Simulation summary

compound	space group	case	theory	remark	result
La₃Pb	Pm-3m	-	r²SCAN+SOC	doubtful	mean carrier speed at the Fermi energy 3.200 10⁵ m/s
NiCoSi	F-43m	-	MS2	-	mean carrier speed at the Fermi energy 2.839 10⁵ m/s
L12-ordered Cu₃Ag	-	(001) in-plane biaxial strain of -2%	TPSS	doubtful	mean carrier speed at the Fermi energy 8.437 10⁵ m/s
LiPt	Pm-3m	-	r2SCAN	doubtful	mean carrier speed at the Fermi energy 10.24 10⁵ m/s
IrCo2Al	Immm	-1.5% uniaxial strain along [100]	PBEsol	-	mean carrier speed at the Fermi energy 2.315 10⁵ m/s; spin polarization ratio near the Fermi energy -49.56 %; highest spin magnetic moment among all atomic sites 1.521 μB; E_strained − E_unstrained 1.849 meV per atom; tension-positive uniaxial stress -3.503 GPa
Ag₃In	P-3m1	(0001) in-plane biaxial strain of -1.2%	PBEsol	doubtful	mean carrier speed at the Fermi energy 12.16 10⁵ m/s
Heusler FeCo₂Ge	-	-	PBEsol	-	mean carrier speed at the Fermi energy 2.659 10⁵ m/s; highest spin magnetic moment among all atomic sites 2.742 μB
hcp cobalt	-	+3.6% (0001) biaxial strain, out-of-plane dimension fixed	r2SCAN	doubtful	mean carrier speed at the Fermi energy 3.339 10⁵ m/s
GaAs	P63/mmc	-	rVV10	-	mean carrier speed at the Fermi energy 3.880 10⁵ m/s
HgZn	P-6m2	-	r²SCAN+D3(BJ)	doubtful	mean carrier speed at the Fermi energy 12.98 10⁵ m/s
Sn	Pm-3m	-	PBEsol	-	mean carrier speed at the Fermi energy 13.52 10⁵ m/s
RuAg₂	Fm-3m	in the unit cell of RuCu₂	PBE	doubtful	mean carrier speed at the Fermi energy 3.506 10⁵ m/s